First-principles data

ordered In<sub>0.75</sub>Ga<sub>0.25</sub>Se (Cm, No. 8), Hg<sub>In</sub> defect (site 3 of 3), 1 out of 12 by DFT-LDA => calculated energy gap between occupied and unoccupied states 0.000 eV
ordered Cd<sub>0.5</sub>Zn<sub>0.5</sub>O (P3m1, No. 156), V<sub>O</sub>[0] defect (site 4 of 6), 36-atom host supercell by DFT-LDA => calculated energy gap between occupied and unoccupied states 0.000 eV
cubic K<sub>3</sub>Bi, Si<sub>Bi</sub> defect, 1 out of 8 by r2SCAN meta-GGA => calculated energy gap between occupied and unoccupied states 0.000 eV
CaTeO<sub>4</sub> (Pbcn, No. 60), N<sub>O</sub> defect (next to 2 Te), 1 out of 32 by rev-vdW-DF2 => calculated energy gap between occupied and unoccupied states 0.988 eV
beta-GaS (P6<sub>3</sub>/mmc, No. 194), substitutional vanadium on the S site, 1 out of 16 by r2SCAN meta-GGA (remark: doubtful: the moment doesn't fit the electron count, so bands are partly filled on this k-mesh) => calculated energy gap between occupied and unoccupied states 0.000 eV
ordered Sn<sub>0.25</sub>Ge<sub>0.5</sub>Si<sub>0.25</sub>Se<sub>2</sub> (P2, No. 3), Sb<sub>Se</sub> defect (next to 1 Si and 1 Sn), 1 out of 16 by DFT-LDA => calculated energy gap between occupied and unoccupied states 0.080 eV
Pb<sub>4</sub>Sn<sub>3</sub>S<sub>7</sub> (Imm2, No. 44) by r2SCAN meta-GGA => calculated energy gap between occupied and unoccupied states 0.044 eV
LiMnO<sub>2</sub> (Fddd, No. 70), Zn<sub>Li</sub> defect, 1 out of 8 by DFT (PBEsol) => calculated energy gap between occupied and unoccupied states 0.000 eV
ordered In<sub>0.75</sub>Al<sub>0.25</sub>As<sub>0.75</sub>Sb<sub>0.25</sub> (Pmm2, No. 25), Al<sub>Sb</sub>[0] defect, 32-atom host supercell by DD-PBE0 (remark: doubtful: a hybrid seldom loses a moment, so this one has probably kept a false state from its start) => calculated energy gap between occupied and unoccupied states 0.000 eV, net μ<sub>spin</sub> per cell 0.000 μB, largest local spin magnetic moment μ<sub>spin</sub> 0.000 μB
AgZn2InTe4 (I-42m), Pb substituting for In, 1 in 4 by r2SCAN meta-GGA => calculated energy gap between occupied and unoccupied states 0.000 eV
zinc blende BeS (F-43m, No. 216), Br<sub>S</sub> defect, doped with 3.7% bromine by PBE0 => calculated energy gap between occupied and unoccupied states 0.000 eV
monoclinic As2Se3 (P21/c), I substituting for Se (site 2 of 3), 1 in 24 by HSE06+D3(BJ) => calculated energy gap between occupied and unoccupied states 0.932 eV, net μ<sub>spin</sub> per cell 1 μB, largest local spin magnetic moment μ<sub>spin</sub> 0.354 μB
SnGe<sub>2</sub>As<sub>4</sub> (P-42m, No. 111), In<sub>Ge</sub> defect, 1 out of 8 by DFT-LDA => calculated energy gap between occupied and unoccupied states 0.000 eV
Y3MnAlS7 (P6_3) by DFT-LDA (remark: not the ground state) => calculated energy gap between occupied and unoccupied states 0.074 eV
Al<sub>3</sub>B<sub>3</sub>P<sub>4</sub>As<sub>2</sub> (P3m1, No. 156), V<sub>As</sub>[0] defect (4-fold site), 48-atom host supercell by HSE06 hybrid DFT (remark: doubtful: the step to a band edge, which was taken from another method's bands, may not hold here) => calculated energy gap between occupied and unoccupied states 0.159 eV
Se<sub>2</sub>F (P1, No. 1), Cl<sub>Se</sub> defect (site 4 of 4), doped with 6.25% chlorine by HISS => calculated energy gap between occupied and unoccupied states 1.107 eV, net μ<sub>spin</sub> per cell 1 μB, largest local spin magnetic moment μ<sub>spin</sub> 0.309 μB
CuSO<sub>3</sub> (C2/m, No. 12) by HSE06+D3(BJ) => calculated energy gap between occupied and unoccupied states 2.590 eV, largest local spin magnetic moment μ<sub>spin</sub> 0.727 μB
β-HgS, O<sub>S</sub> defect, doped with 6.25% oxygen by r2SCANh => calculated energy gap between occupied and unoccupied states 0.181 eV
ordered Ge<sub>0.75</sub>Si<sub>0.25</sub> (R3m, No. 160), Al<sub>Ge</sub> defect (site 1 of 6), 1 out of 24 by DFT-LDA => calculated energy gap between occupied and unoccupied states 0.000 eV
Ti2Pt2InSb (I-42d), neutral Ti-on-Pt antisite, 24-atom cell by HSE06 hybrid DFT => calculated energy gap between occupied and unoccupied states 0.178 eV, net μ<sub>spin</sub> per cell 4 μB, largest local spin magnetic moment μ<sub>spin</sub> 1.330 μB
InGa<sub>5</sub>P<sub>3</sub>Sb<sub>3</sub> (P1, No. 1), V<sub>Sb</sub>[0] defect (site 3 of 3), 24-atom host supercell by HSE06 hybrid DFT => calculated energy gap between occupied and unoccupied states 0.000 eV
RbNaS (P4/nmm, No. 129), Pt<sub>Na</sub> defect, 1 out of 8 by DD-RSH-CAM => calculated energy gap between occupied and unoccupied states 2.927 eV, net μ<sub>spin</sub> per cell 1 μB, largest local spin magnetic moment μ<sub>spin</sub> 0.643 μB
Ga<sub>2</sub>Al<sub>2</sub>N<sub>3</sub>P (Cmm2, No. 35), P<sub>N</sub>[0] defect (site 2 of 2), 32-atom host supercell by r2SCAN meta-GGA => calculated energy gap between occupied and unoccupied states 0.126 eV
Sn4SeTe3 (P2/c) by HSE06 hybrid DFT (remark: doubtful: the cell's symmetry or starting geometry may have kept it from a lower structure) => calculated energy gap between occupied and unoccupied states 0.041 eV